Computed values

r²SCAN+U+rVV10 predicts that MnAl2I6Br2 [C2/m] has an avg. spin mag. moment per Mn (own + induced) of 5 Bohr magnetons.
r2SCAN predicts that Fe(N2H4)(PO4) [Pccn] has an avg. spin mag. moment per Fe (own + induced) of 5 Bohr magnetons.
r2SCAN predicts that ZrTiAl [Cmcm] (remark: With all its spins parallel, the crystal lies 9.9 meV per spin above this order in r2SCAN, which is far less than in the model. So its spins don't follow the model, and none of these values can be relied on) has an avg. spin mag. moment per Ti (own + induced) of 0.47 Bohr magnetons.
r2SCAN predicts that NbVIr$_2$ [P4/mmm] (remark: With all its spins parallel, the crystal lies 9.3 meV per spin above this order in r2SCAN, which is far more than in the model. So its spins don't follow the model, and none of these values can be relied on) has an avg. spin mag. moment per V (own + induced) of 0.89 Bohr magnetons.
r²SCAN+U predicts that MnAlO(PO$_4$) [P2$_1$/c] has an avg. spin mag. moment per Mn (own + induced) of 5 Bohr magnetons.
r²SCAN+U+rVV10 gives CsAgFe$_2$Br$_8$ [P-3] an avg. spin mag. moment per Fe (own + induced) of 5 Bohr magnetons.
r2SCAN predicts that GdScO3 [Imma] has an avg. spin mag. moment per Gd (own + induced) of 7 Bohr magnetons.
r²SCAN+U predicts that NiTeF$_6$ [R-3] has an avg. spin mag. moment per Ni (own + induced) of 2 Bohr magnetons.
r²SCAN+U predicts that NaEuHgSb [F-43m] has an avg. spin mag. moment per Eu (own + induced) of 6.98 Bohr magnetons.
r2SCAN gives Co$_2$Sn$_3$ [P6$_3$/mmc] an avg. spin mag. moment per Co (own + induced) of 0.86 Bohr magnetons.
r²SCAN+U predicts that Ca$_2$CoTeO$_6$ [P2$_1$/c] has an avg. spin mag. moment per Co (own + induced) of 3 Bohr magnetons.
r²SCAN+U predicts that ZrMoO$_4$ [C2/m] has an avg. spin mag. moment per Mo (own + induced) of 2 Bohr magnetons.
r2SCAN gives TiMnIrGa [I-4m2] an avg. spin mag. moment per Mn (own + induced) of 4.08 Bohr magnetons.
r2SCAN predicts that CaRh$_2$O$_6$ [P-31m] has an avg. spin mag. moment per Rh (own + induced) of 1.79 Bohr magnetons.
r2SCAN gives Na3LiRuO5 [P-1] an avg. spin mag. moment per Ru (own + induced) of 2 Bohr magnetons.
r²SCAN+U predicts that NbVO$_4$ [I4$_1$/a] has an avg. spin mag. moment per V (own + induced) of 2 Bohr magnetons.
r2SCAN gives Ti$_6$MnGe$_2$ [P-62m] an avg. spin mag. moment per Mn (own + induced) of 2.84 Bohr magnetons.
r2SCAN predicts that Zr3Mn3Ge2Si [P-62m] has an avg. spin mag. moment per Mn (own + induced) of 2.72 Bohr magnetons.
r2SCAN predicts that FeIrSi [Pnma] has an avg. spin mag. moment per Fe (own + induced) of 2.76 Bohr magnetons.
r2SCAN predicts that Mn$_2$RhO$_6$ [P-31m] has an avg. spin mag. moment per Mn (own + induced) of 2.86 Bohr magnetons and an avg. spin mag. moment per Rh (own + induced) of 0.73 Bohr magnetons.
r2SCAN predicts that Cr$_3$FeAl$_2$ [P4mm] has an avg. spin mag. moment per Fe (own + induced) of 2.57 Bohr magnetons.
r2SCAN gives MgMnSe2 [R3m] an avg. spin mag. moment per Mn (own + induced) of 4.9 Bohr magnetons.
r²SCAN+U gives Li$_4$CrNbW$_2$O$_{12}$ [P1] an avg. spin mag. moment per Cr (own + induced) of 3 Bohr magnetons.
r²SCAN+U+rVV10 predicts that RbTl$_2$MoBr$_6$ [P2$_1$/c] has an avg. spin mag. moment per Mo (own + induced) of 3 Bohr magnetons.